We ran ωB97M-V/SMD//B3LYP-D4 with no outer waters on the [WF(OH)$_{5}$]²⁻ anion in water (octahedral triplet, two unpaired electrons) and found that its IAO charge on W is 1.74 e, its intrinsic atomic orbital (IAO) partial charge of the F ligand is -0.69 e, its average IAO charge per hydroxide ligand is -0.61 e, its highest IAO charge on any H atom is 0.374 e and its spin population on W is 1.83.

We ran ωB97M-V/SMD//B3LYP-D4 with no outer waters on the uncharged aqueous species [WF$_{2}$(OH)$_{2}$(H$_{2}$O)$_{2}$] (distorted octahedral, triplet) and found that its IAO charge on W is 1.81 e, its ⟨q$_{IAO}$⟩ of the F ligands is -0.64 e, its mean q$_{IAO}$ per H₂O ligand is 0.18 e, its average IAO charge per hydroxide ligand is -0.45 e, its highest IAO charge on any H atom is 0.445 e and its spin population on W is 1.84.